Q: What does r²SCAN+rVV10 give for Se substituting for As (site 4 of 5) in In6As5Sb [Pm] (1 in 10) (remark: doubtful: it includes the strain energy of another functional's geometry)?
A: The substitution energy E_sub is 0.0 eV.

Q: What does GGA-PBEsol give for the O_N defect (site 3 of 3) in Zr₆CN₅ [P2/m] (site fraction 1/10)?
A: The substitution energy E_sub is -1.6 eV.

Q: What does RPBE give for the Mg_La defect in AuLaO₂ [P6₃/mmc] (site fraction 1/8) (remark: doubtful: it includes the strain energy of another functional's geometry)?
A: The substitution energy E_sub is 5.0 eV.

Q: What does PET-OMat-S (machine-learned potential) give for Ta substituting for Zr in ZrPtGe [F-43m] (1 in 8)?
A: The substitution energy E_sub is 1.7 eV.

Q: What does r²SCAN give for Cl substituting for S (site 1 of 3) in Cd5BeS3Se3 [P3m1] (1 in 12) (remark: doubtful)?
A: The substitution energy E_sub is 0.8 eV.

Task: estimate the GGA-PBE result for the Te_As defect (site 2 of 3) in Al₄As₃Sb [R3m] (site fraction 1/12) (remark: doubtful).
Answer: substitution energy E_sub 1.0 eV

Q: What does rev-vdW-DF2 give for the Bi_Se defect (site 4 of 6) in MoWSe₃Te [P3m1] (site fraction 1/18) (remark: doubtful: it includes the strain energy of another functional's geometry)?
A: The substitution energy E_sub is 2.5 eV.

Q: What does r²SCAN+rVV10 give for In substituting for Nb in NbW3Te8 [Pm] (1 in 4) (remark: doubtful: it includes the strain energy of another functional's geometry)?
A: The substitution energy E_sub is 2.8 eV.

Task: estimate the DFT-LDA result for the S_N defect (site 4 of 4) in Si₂GeN₄ [P2₁/m] (site fraction 1/16) (remark: doubtful).
Answer: substitution energy E_sub 3.7 eV

Task: estimate the r²SCAN result for Al substituting for Si (site 1 of 5) in SnSi5Ge5C [Pm] (1 in 10).
Answer: substitution energy E_sub -1.2 eV

Q: What does PBE+D3(BJ) give for In substituting for Mo in TiMoSe4 [P-6m2] (1 in 4)?
A: The substitution energy E_sub is 3.9 eV.

Q: What does GGA-PBEsol give for Ni substituting for Au in hcp Au [P63/mmc] (1 in 36)?
A: The substitution energy E_sub is 0.3 eV.

Q: What does GGA-PBEsol give for the Cu_Li defect in stage-1 LiC₆ (doped at 1 in 6, biaxially strained by -3% in the (0001) plane)?
A: The substitution energy E_sub is 2.8 eV.

Task: estimate the DFT-LDA result for the B_C defect in ZrC [P6₃/mmc] (site fraction 1/16) (remark: doubtful: it includes the strain energy of another functional's geometry).
Answer: substitution energy E_sub 1.7 eV

Q: What does r²SCAN+rVV10 give for Se substituting for C (next to 2 Ta and 4 W) in TaW3C4 [Pmm2] (1 in 16) (remark: doubtful: it includes the strain energy of another functional's geometry)?
A: The substitution energy E_sub is 2.0 eV.

Q: What does DFT-LDA give for the Se_P defect (next to 3 Ga and 1 In) in In₂Ga₂P₃As [R3m] (site fraction 1/12) (remark: doubtful: it includes the strain energy of another functional's geometry)?
A: The substitution energy E_sub is 0.1 eV.

Task: estimate the GGA-PBEsol result for the Pb_Ga defect in cubic GaSb (site fraction 1/16) (remark: doubtful).
Answer: substitution energy E_sub 0.9 eV

Q: What does DFT-LDA give for the Ga_Si defect (site 2 of 3) in Ge₃Si₃C₂ [P3m1] (site fraction 1/12) (remark: doubtful: it includes the strain energy of another functional's geometry)?
A: The substitution energy E_sub is -0.8 eV.

Task: estimate the DFT-LDA result for Hf substituting for Ta (site 2 of 2) in Ta2Nb4C3 [Cm] (1 in 6).
Answer: substitution energy E_sub 0.0 eV

Task: estimate the PET-MAD-S 1.6 (machine-learned potential) result for the Ga_Ge defect (3-fold site) in GeSiCSn [R3m] (site fraction 1/8).
Answer: substitution energy E_sub 0.4 eV

Q: What does r²SCAN give for the In_Si defect (site 2 of 2) in Si₃CO₈ [C2] (site fraction 1/12) (remark: doubtful: it includes the strain energy of another functional's geometry)?
A: The substitution energy E_sub is 6.7 eV.

Task: estimate the optB86b-vdW result for the Si_Al defect in Mo₆PtAl [Pm-3] (site fraction 1/4) (remark: doubtful: it includes the strain energy of another functional's geometry).
Answer: substitution energy E_sub -0.3 eV

Task: estimate the SevenNet-0 (machine-learned potential) result for the Hf_Ti defect in TiNbCN [R3m] (site fraction 1/7).
Answer: substitution energy E_sub -0.1 eV

Q: What does MACE-MPA-0 (machine-learned potential) give for the Zr_Sn defect in SnSiO₄ [Cmmm] (+2% biaxial strain in the (001) plane ({001} in the parent tetragonal cell), 1/4 doping)?
A: The substitution energy E_sub is -4.6 eV.

Q: What does PET-OMat-S (machine-learned potential) give for the Sc_Sn defect in Ba₂SnTiO₆ [Fm-3m] (site fraction 1/4)?
A: The substitution energy E_sub is -3.6 eV.

Task: estimate the PET-OMat-S (machine-learned potential) result for the Ge_In defect (4-fold site) in Ca₂In₂O₅ [Ima2] (site fraction 1/8).
Answer: substitution energy E_sub -0.2 eV

Task: estimate the GGA-PBEsol result for the S_N defect in rock salt TiN (site fraction 1/16) (remark: doubtful).
Answer: substitution energy E_sub 3.0 eV

Task: estimate the MACE-MPA-0 (machine-learned potential) result for the Cl_O defect in In₂CO [P3m1] (site fraction 1/9).
Answer: substitution energy E_sub 1.8 eV

Task: estimate the revTPSS result for the Pb_Tl defect in Pt₅TlSi [P4/mmm] (ε_biaxial = +2.25%, strain plane (001) in the ordered-cell basis, doping level 1/4) (remark: doubtful: it includes the strain energy of another functional's geometry).
Answer: substitution energy E_sub -0.5 eV

Task: estimate the GGA-PBEsol result for the Ge_P defect in Na3As-type Na₃P (site fraction 1/6).
Answer: substitution energy E_sub 1.7 eV

Task: estimate the GGA-PBE result for the S_N defect (site 1 of 6) in Hf₂TiNb₃N₆ [P3m1] (site fraction 1/24).
Answer: substitution energy E_sub 3.0 eV

Task: estimate the GGA-PBEsol result for the In_Sn defect in Cs₄Au₇Sn₂ [R-3m] (site fraction 1/4).
Answer: substitution energy E_sub 0.3 eV